Simulation summary

tetragonal Ti2WO6 in #136 | DFT (r2SCAN) | mass density 6.48 g/cc | decomposition energy (negative if stable) 61 meV per atom | cohesion energy 6.68 eV atom⁻¹
SmPt3Cu2 in P6/mmm, neutral Cu vacancy, Cu-rich | DFT (r2SCAN) | formation energy 0.78 eV
monoclinic Ag2Ga2Te3Se in #5, (2 0 -1) surface plane | r2SCAN+rVV10 | surface energy per unit area 0.45 J m⁻²
orthorhombic TmNiB4 in #55 | RPBE | H adsorption energy (RPBE) -0.89 eV